We ran rev-vdW-DF2 on the band of the bend of OH bonded to Si (the lower in wavenumber of 2 such; 2 modes per cell) at the reacting site after the step O-H* + SiMe3(NEt2) → O-SiMe2(NEt2)* + CH4 on amorphous SiO2 with 4.1 OH per nm² (1.5 nm² cell) (remark: not checked against measurements; one small patch, and a learned potential made the glass; the product may have lower forms) and found that its infrared intensity (per cell, field normal to the surface) is 72 km/mol.